At the LAK on r2SCAN geometries level, an In atom (bonded to 5 O; to 6 O without the defect; 2.50 Å from the defect) at an O vacancy holding one H (charge +1; as H on metal; the missing O was bonded to 3 In and 1 Ga; nearest metals In at 2.1 Å, In at 2.4 Å, In at 2.5 Å, Ga at 3.2 Å and Ga at 3.4 Å) in indium gallium oxide (amorphous, 3 In per 1 Ga) (remark: such values missed their lab check, which had only other elements; a learned potential made the glass; includes a lasting rearrangement of the glass; the sign means little, as η is near 1) shows a QCC C_Q for In-115 of 286 MHz.

According to HSE06, interstitial H near the interface of nitrided SiO2 on the polar faces of 4H-SiC (3.5 Å into the amorphous SiO2 from interface 1, the Si face, (0001), of 4H-SiC against nitrided SiO2, bonded to 1 C at charge +1, bonded to 1 Si at charge -1, Fermi level at the VBM of 4H-SiC, against H2 molecules) (remark: one site in one model; its depth differs with its charge; not checked against measurements) has a formation energy (q = +1) of -2.17 eV and a formation energy (q = -1) of 3.58 eV.

According to LAK on r2SCAN geometries, an O atom (bonded to 4 Zn; 2.66 Å from the defect) at interstitial H (charge -1; as H on metal; nearest metals Zn at 1.7 Å, Zn at 1.7 Å, In at 2.7 Å, In at 3.0 Å and Zn at 3.0 Å) in indium zinc oxide (amorphous, 1 In per 5 Zn) (remark: such values missed their lab check; a learned potential made the glass; usually not the lowest form at this charge) has an oxygen-17 quadrupolar coupling C_Q of 3.10 MHz.

According to r2SCAN ΔSCF on r2SCAN+rVV10 geometries, an O atom (in C2H6AlO3; bonded to C and O; accepting an H bond from O) of the adsorbed product of the step O-AlMe2* + O3 → O-AlMe(OOOMe)* (earlier: AlMe3 monomer binds at O-H and loses Me as CH4) on hydroxylated α-Al2O3 (0001) facet with bridge-bonded OH at a surface concentration of 15.3/nm² (coverage 0.73 per nm²) (remark: its lab check passed, but had no case like this; the product may have lower forms; less sure, as electrons probably drifted into a level that the hole pulls down) has an O 1s binding energy (referenced to the vacuum level of the adsorbate-free surface, calibrated to one measured line) of 537.56 eV, an O 1s binding energy shift relative to the substrate peak of 3.32 eV and a final-state component of the O 1s CLS (referenced to the substrate line) of 0.10 eV.

At the HSE06 (partly with r2SCAN force constants) + T-matrix and Boltzmann transport level, the Mg_Be defect in wurtzite BeO (P63mc) (neutral, 1e20 defects/cm³, averaged over directions) (remark: the same calculation in r2SCAN missed its lab check) shows a κL (300 K, defect mass perturbation only) of 261 W m-1 K-1 and a phonon thermal conductivity at 300 K with defect-induced force-constant changes but no mass difference of 241 W m-1 K-1.

According to r2SCAN+rVV10, the reaction CH3O3S* + H2O → MeSO3H + OH* at a full inhibitor layer of methanesulfonic acid (bound by MeSO3H → CH3SO3* + ½ H2; 6.1 per nm²) on bare W(110) surface (1.48 nm² cell) (remark: this method missed its lab check on layers' densities and losses; a higher saddle may lie on the way; a lower path may exist; the top comes before the co-reactant splits) has a saddle-point energy relative to the isolated reactants of 0.58 eV.

According to r2SCAN + spin-orbit coupling, Os2SrP2 (I4/mmm) (r2SCAN structure) has a Fermi velocity averaged over the Fermi surface of 5.34 ×10⁵ m/s.

According to HSE06, a self-trapped hole center in the peroxide configuration (q = +2) in a-InGaZnO4 (quench rate 3 K ps⁻¹) (Fermi level at the conduction band minimum, against the perfect film) (remark: a learned potential made the glass; not checked against measurements, and a related check on crystals missed) has a standard deviation over sites at the top of the valence band of the formation energy (charge +2) of 0.33 eV.

At the r²SCAN level, an In atom (with a share of the trapped electrons; neighbours O at 2.13, 2.24 and 2.28 Å; nearest metal In at 2.94 Å; 1.91 Å from the defect) at an O vacancy (charge 0; the missing O was bonded to 4 In; nearest metals In at 1.9 Å, In at 2.1 Å, In at 2.2 Å, Ga at 3.3 Å and In at 3.6 Å) in indium gallium oxide (amorphous, 1 In per 2 Ga) (remark: a learned potential made the glass) shows a ns(defect) − ns(no defect) within the same atom's sphere of 0.21.

According to r²SCAN, Br on the As site in zinc-blende gallium monoarsenide has a minimum Br–Ga interatomic distance in charge state +2 of 2.72 Å, a Br displacement from the ideal lattice site, charge state +2 of 0.06 Å, a minimum Br–Ga interatomic distance in charge state 0 of 2.52 Å and a Br displacement from the ideal lattice site, charge state 0 of 0.83 Å.

According to PBE0-D3(BJ), gaseous Ru(iPr-amd)3 (iPr-amd: N,N'-diisopropylacetamidinato) has a smallest Ru-N interatomic distance, central atom to ligand of 2.082 Å, a longest ruthenium-nitrogen distance from centre to ligand of 2.095 Å, an intrinsic atomic orbital (IAO) charge of the central Ru atom of 1.01 e and an atoms-in-molecules (AIM) charge of the central Ru atom of 1.40 e.

At the ωB97X-D3(BJ) level, the transition state of the gas-phase ligand exchange RuCp2 + AlH3 → RuHCp + AlH2Cp (singlet path, step 1 of 2) shows a separation of the aluminum and carbon atoms between which the reaction forms a bond of 2.28 Å and an Al-C Mayer bond order (bond formed by the reaction) of 0.45.

According to r2SCAN+rVV10, SiH3(NEt2) adsorbed on bare anatase TiO2(101) (coverage 0.86 per nm², intact) has a closest bonding distance of adsorbate N to surface Ti of 2.43 Å, a largest Si-N bond length change upon adsorption of 0.077 Å, a largest C-N bond length change upon adsorption of 0.049 Å and a largest Si-H bond length change upon adsorption of -0.014 Å.

At the transition-state theory on rev-vdW-DF2//r2SCAN+rVV10 level, the reaction [C2H3O2]* + AlMe2(OiPr) → Me* + [C2H3O2]AlMe(OiPr)* (AlMe2(OiPr) = isopropoxodimethylaluminium) at a full inhibitor layer of acetic acid (bound by AcOH → C2H3O2* + ½ H2; 6.7 per nm²) on bare Cu(111) surface (1.48 nm² cell, gas at 10 Pa) (remark: not checked against measurements; a chelated product may be lower; from a constrained structure, not a true saddle; with estimated vibrations) shows a log10 of the reverse rate constant in s⁻¹ at 250 °C of -6.4.

At the DD-PBE0 on HSE06 geometries level, interstitial O next to interstitial O in β-Ga2O3 (C2/m) (charge -1, spin 1/2, about Ci symmetry, nucleus: Ga with 6 O at 1.94 to 2.11 Å, 4.26 Å from the atom with the most spin, mean of 2 alike) (remark: this charge is never the stable one) shows a CQ(⁶⁹Ga) of -14.2 MHz and an integrated spin magnetization in the atom's Voronoi volume of 0.002 electrons.

According to RPBE//r2SCAN+rVV10, the reaction SiPh(OMe)3 → C9H13O3Si* + H* (by C-H scission, with the H going to the surface's N; SiPh(OMe)3 = trimethoxy(phenyl)silane) on clean (100) surface of TiN (1.16 nm² cell) (remark: r2SCAN+rVV10 missed its lab check on barriers; crowded by its periodic images) has an activation barrier from the adsorbed state of 1.13 eV.

According to DLPNO-CCSD(T)/CBS//B3LYP-D4 plus ωB97M-V/SMD solvation, aqueous-phase acidic Si–Br hydrolysis with H3O⁺ in a SiH2(SiH3)–Br cluster representing silicon after halogen etching (3 further explicit waters, etchant at 1 mol/L, associative path) (remark: this method missed its lab check; the change with temperature is unreliable; rough, as its top isn't a saddle; probably too high, as the hydronium must stay beside the bond) has a log10 of the pseudo-first-order Eyring rate constant per bond in s⁻¹ at 80 °C and 1 mol/L etchant of 1.3 and a log10 of the pseudo-first-order Eyring rate constant per bond in s⁻¹ at 160 °C and 1 mol/L etchant of 1.6.

At the r2SCAN+rVV10//rev-vdW-DF2 level, the reaction Rh(CH3)(PF3)2* + H* → Rh(PF3)2* + CH4* on Rh(111) (remark: this method puts whole depositions too far uphill; the slab's lower magnetic state isn't used) shows a ΔEr (each adsorbed species calculated separately) of 0.20 eV.

According to r2SCAN+rVV10, one Li atom on free-standing graphene with a four-atom hole (one C and its three neighbours) (at the transition state for passing through) has a d⊥ from the sheet mid-plane of 0.00 Å, a Bader charge of Li of 0.92 e, a Hirshfeld-partitioned spin magnetization on Li of 0.00 Bohr magnetons, a N↑ − N↓ of 0 Bohr magnetons, a nearest-neighbor Li–C distance of 2.27 Å and an E_def(sheet) of 0.05 eV.

According to TASK, an O vacancy near the interface of amorphous SiO2 on amorphous InGaZnO4 (model 2) (5.7 Å into the amorphous SiO2 from interface 1) (remark: one site in one model; the same calculation in HSE06 missed its lab check) has a +2/0 trap level above the valence band edge of amorphous InGaZnO4 of 1.14 eV.

At the r2SCAN+rVV10 level, monoclinic HfO2, space group P21/c, with Ti substituted on 25% of the cation sublattice (stress-free, one quasi-random Hf24Ti8O64 cell) (remark: not checked against measurements) shows a mean optical dielectric constant of 5.09.

At the RPBE//rev-vdW-DF2 level, an adlayer of Me-amd on Si-terminated CoSi2(111) (1.49 nm² cell, Me-amd: N,N'-dimethylacetamidinate) (remark: not checked against measurements; the surface itself rearranges; the thin slab's top layer has slid) shows an adlayer energy of formation normalized per adsorbate, 4.0 adsorbates per nm², reference gases CH4, NH3 and H2 of 6.27 eV.

At the r2SCAN with HSE06 band edges level, the P_W defect in WO3 (P21/c) (remark: the host's gap is unsure; the carriers probably lie mostly on the host's atoms; this method missed its lab check) shows a (3+/2+) thermodynamic transition level above the valence band edge of 0.84 eV, a (3+/2+) thermodynamic transition level below the conduction band edge of 2.27 eV, a (2+/-) thermodynamic transition level above the valence band edge of 1.66 eV and a (2+/-) thermodynamic transition level below the conduction band edge of 1.45 eV.

According to HSE06 ΔSCF on r2SCAN+rVV10 geometries, a surface Hf atom (bonded to 6 O, and to O of the adsorbate; 1.6 Å below the adsorbate-free surface's top heavy atom; one of 2 alike) beside the adsorbed product of the step O-H* + Hf(OiPr)4 → O-Hf(OiPr)3* + iPrOH on (-111)-oriented monoclinic HfO2 after surface hydroxylation (2.3 × 10¹⁴ terminal and 2.3 × 10¹⁴ bridging OH groups/cm²) (coverage 0.76 per nm²) (remark: its lab check passed, but had no case like this; the product may have lower forms; less sure for a transition metal in a compound) has a Hf 4f7/2 binding energy shift relative to the substrate peak of 0.17 eV.